Simulation summary

CsTaWN4 [P-3], (0001) surface by r²SCAN+rVV10 -> surface formation energy 0.3 J m⁻²
Sm₂MgHfO₆ [P2₁/c, No. 14] by r2SCAN -> static dielectric constant 20
La₃AcTi₄O₁₄ [R3̄m, No. 166], ion: O, by: vacancy, directions: 3 by r²SCAN+U (on a learned potential's structures, which DFT didn't relax again where its forces were small, with any size correction from that potential's own relaxations) -> Em (O vacancy, 3D) 0.65 eV
(010) Sc₃Se₄ surface [Cmmm, No. 65] by r2SCAN -> surface formation energy 0.5 J m⁻²